formula	space group	theory	result
Zr2CoCuZn	P21/m	DFT-r2SCAN	average QTAIM charge of Zr 1.35 e; average QTAIM charge of Co -1.20 e; average QTAIM charge of Cu -1.15 e; average QTAIM charge of Zn -0.34 e
Fr2Np3O8(TeO3)2	P-1	r²SCAN+U	average QTAIM charge of Fr 0.93 e; average QTAIM charge of Np 2.90 e; average QTAIM charge of Te 2.36 e; average QTAIM charge of O -1.09 e
Cu5ZnSi	Cmcm	DFT-r2SCAN	average QTAIM charge of Cu -0.06 e; average QTAIM charge of Zn 0.25 e; average QTAIM charge of Si 0.08 e
SrAgSbSe3	P21/m	r²SCAN+rVV10	average QTAIM charge of Ag 0.19 e; average QTAIM charge of Sr 1.51 e; average QTAIM charge of Sb 1.07 e; average QTAIM charge of Se -0.92 e
WGe2 (tungsten digermanide)	I4/mmm	DFT-r2SCAN	average QTAIM charge of W 0.36 e; average QTAIM charge of Ge -0.18 e
BaIn2As2	P21/m	r²SCAN+rVV10	average QTAIM charge of Ba 1.35 e; average QTAIM charge of In 0.50 e; average QTAIM charge of As -1.18 e
KDySiSe4	P21	r²SCAN+rVV10	average QTAIM charge of K 0.84 e; average QTAIM charge of Dy 1.91 e; average QTAIM charge of Si 2.27 e; average QTAIM charge of Se -1.25 e
Sr3Au7Ge4	Imm2	DFT-r2SCAN	average QTAIM charge of Sr 1.43 e; average QTAIM charge of Au -0.59 e; average QTAIM charge of Ge -0.04 e
InVF4	C2/c	r²SCAN+U	average QTAIM charge of In 0.93 e; average QTAIM charge of V 2.14 e; average QTAIM charge of F -0.77 e
AsP3O9	Cc	DFT-r2SCAN	average QTAIM charge of As 2.02 e; average QTAIM charge of P 3.88 e; average QTAIM charge of O -1.52 e
LaTiSi3	P63/mmc	DFT-r2SCAN	average QTAIM charge of La 1.51 e; average QTAIM charge of Ti 1.21 e; average QTAIM charge of Si -0.91 e
Ti2Ru3As2	R3m	DFT-r2SCAN	average QTAIM charge of Ti 1.43 e; average QTAIM charge of Ru -0.67 e; average QTAIM charge of As -0.42 e